First-principles data

Within r2SCAN+rVV10 on rescaled rev-vdW-DF2 geometries, outward hopping of atomic H at the Mo(100) facet (hydrogen at 1.3 atoms per nm², moving from its lowest energy minimum at depths of 2.15 to 4.3 Å to its lowest at depths up to 2.15 Å) (remark: the same calculation in rev-vdW-DF2 missed its lab check) is found to have an overall classical barrier height (ZPE excluded) of 0.40 eV. Within r2SCAN+rVV10, the ligand transfer F* + B(CH3)3 → CH3* + BF(CH3)2, which hands CH3 to a top Al atom (originally bonded to 4 F and 2 O) on amorphous-phase AlOF (lateral cell area of 1.39 nm²) (remark: this method missed its lab check on barriers; includes a rearrangement after desorption; one site of one small amorphous model; the starting site has a lower form) is found to have an overall barrier height with desorption, max(Ej − Ei) for state j after state i of 1.49 eV. The reaction O-H* + (O)2SiH(NMe2)* → (O)3SiH* + HNMe2 (later ligand exchange; following O-H* + SiH(NMe2)3 → O-SiH(NMe2)2* + HNMe2 and then O-H* + O-SiH(NMe2)2* → (O)2SiH(NMe2)* + HNMe2; the grafted Si is bonded to two O of the surface) on OH-terminated amorphous SiO2 (4.1 OH/nm²) (1.45 nm² slab cell) was studied in ωB97M-V//r2SCAN+rVV10 (remark: r2SCAN+rVV10 missed its lab check on barriers; may be largely strain; one patch of a glass that a learned potential made; the path ends above the lowest product, and the step's own rise may be far lower), where its overall kinetic barrier for reaction and desorption (largest cumulative climb between any state and a later one) equals 1.77 eV. inward O transport at the ε-TaN(10-11) surface terminated by N (4.8 at./nm² of adsorbed O (4 per simulation cell), weakest-bound atom migrating from the shallower (≤ 2.15 Å) to the deeper (2.15–4.3 Å) subsurface region, most stable site in each, others as surface spectators) was studied in RPBE on rescaled rev-vdW-DF2 geometries (remark: not checked against measurements; metastable, as a structure with another adatom moved lies lower; the saddle leads to a state with a displaced host atom), where its overall classical barrier height (ZPE excluded) equals 2.60 eV. The reaction SiH3(g) + H* → SiH4(g) (abstraction by a radical) at a surface Ge atom on Ge(001)-(2×1):H (2.56 nm² slab cell) was studied in HSE06-D3(BJ)//r2SCAN+rVV10 with a ωB97M-V cluster correction (remark: r2SCAN+rVV10 missed its lab check on barriers; no saddle was found), where its overall kinetic barrier for reaction and desorption (largest cumulative climb between any state and a later one) equals 0.31 eV. Within RPBE on rescaled rev-vdW-DF2 geometries, B migration at Cu(110) (toward the bulk) (1.8 B atoms/nm², from the lowest-energy site within 2.15 Å below the surface to the lowest-energy site at a depth of 2.15–4.3 Å) (remark: not checked against measurements; a host atom moved far off its site) is found to have an overall classical barrier height (ZPE excluded) of 0.86 eV. outward diffusion of O at the Si/Ti-terminated Ti5Si3(0001) surface (2.1 O atoms/nm², from its most stable site up to 2.15 Å deep to that on the surface) was studied in r2SCAN+rVV10 on rescaled rev-vdW-DF2 geometries (remark: not checked against measurements; the slab may have a lower magnetic state), where its overall classical barrier height (ZPE excluded) equals 1.60 eV. O migration at Ti(0001) (toward the bulk) (1.9 O atoms/nm², from the lowest-energy site within 2.15 Å below the surface to the lowest-energy site at a depth of 2.15–4.3 Å) was studied in RPBE on rescaled rev-vdW-DF2 geometries (remark: the same calculation in rev-vdW-DF2 missed its lab check; magnetic, but relaxed without spin; a lower route may have been missed), where its overall classical barrier height (ZPE excluded) equals 1.46 eV. The ligand transfer F* + BCl3 → Cl* + BFCl2, which hands Cl to a top Al atom (originally bonded to 6 F) on α-AlF3(01-12) at its sixfold site (1.92 nm² cell) was studied in rev-vdW-DF2//r2SCAN+rVV10 (remark: r2SCAN+rVV10 missed its lab check on barriers; a lower path may exist; a more strongly bound state lies off this path), where its overall barrier height with desorption, max(Ej − Ei) for state j after state i equals 0.78 eV. Within RPBE//r2SCAN+rVV10, the reaction CH3(g) + H* → CH4(g) (abstraction by a radical) at a surface In atom on hydrogen-terminated InN(0001) surface (75% H coverage of the top-layer atoms, lateral cell area 1.30 nm²) (remark: r2SCAN+rVV10 missed its lab check on barriers; its electronic state is in doubt; no saddle was found) is found to have an overall kinetic barrier for reaction and desorption (largest cumulative climb between any state and a later one) of 0.00 eV. Within RPBE on rescaled rev-vdW-DF2 geometries, inward diffusion of P at the Al-terminated Al3Ti(110) surface (1.4 P atoms/nm², from its most stable site on the surface to that up to 2.15 Å deep) (remark: not checked against measurements; the saddle leads to a state with a displaced host atom) is found to have an overall classical barrier height (ZPE excluded) of 2.05 eV. inward diffusion of Si at the Pt(111) surface (2.1 Si atoms/nm², from its most stable site on the surface to that up to 2.15 Å deep) was studied in BEEF-vdW on rescaled rev-vdW-DF2 geometries (remark: not checked against measurements; a lower route may have been missed; the saddle leads to a state with a displaced host atom), where its overall classical barrier height (ZPE excluded) equals 0.69 eV.